First-principles data

Compound, Space group, Method, Remark, Hole effective mass (harmonic mean over directions) [mₑ]
Al₂Ga₃InN₆, #115, r²SCAN, doubtful, 0.577
Ag₂Y₂Ba₂SeS₅, #8, TM, -, 0.557
NaLiS, F-43m, GGA-PBEsol, doubtful, 0.864
Na₆S₂Se, #139, r²SCAN, doubtful, 1.856